| Compound | Symmetry | Method | Remark | min. optical phonon freq. at Γ (imag. as negative) [cm⁻¹] |
|---|---|---|---|---|
| MgO4 | P2/m | BEEF-vdW | - | 31.21 |
| Na2HgGeS4 | #121 | DFT (PBEsol) | - | 43.26 |
| cubic Laves phase UAl2 | - | PET-OMat-S (machine-learned potential) | - | 56.49 |
| MoCo5 | #65 | PET-OMat-S (machine-learned potential) | - | 157.9 |
| TaTi3SiC2 | #63 | PET-MAD-S 1.6 (machine-learned potential) | - | 105.7 |
| V3MnAl2C2 | #156 | PET-OMat-S (machine-learned potential) | - | 97.27 |
| TaIrCu4 | #216 | hybrid DFT (HSE06) | - | 89.11 |
| FePd3Cu | #63 | EAM (force field) | - | 86.95 |
| PtCu5 | #10 | DFT (PBEsol) | - | 76.84 |
| ZrSO | Pnma | rVV10 | - | 69.24 |
| Nb3Co2Mo2 | #166 | PET-OMat-S (machine-learned potential) | - | 122.2 |
| VSn2TaO8 | Immm | MACE-MPA-0 (machine-learned potential) | - | 69.58 |
| Pt2ZnSi2 | #12 | DFT-LDA | - | 53.58 |
| Mn6WFe | Amm2 | DFT (PBEsol) | doubtful | 76.27 |
| La2Fe2Al2C | #12 | MACE-MPA-0 (machine-learned potential) | doubtful: it relaxed to a cell whose proportions differ from the given one's by over 8% | 92.76 |
| ordered MgP0.5As1.5 | #36 | PET-MAD-S 1.6 (machine-learned potential) | - | 47.66 |